DFT results

Q: What does r2SCAN ΔSCF give for the nearest metal to an H on metal at interstitial H (charge -1) in a-InGaZnO (In:Ga:Zn = 4:1:1) (remark: not checked against measurements; a learned potential made the glass; some sites include a lasting rearrangement of the glass; most sites probably have a lower form)?
A: The Zn 2p binding energy shift scatter (1σ, 5 sites where the selected atom is Zn) is 0.11 eV.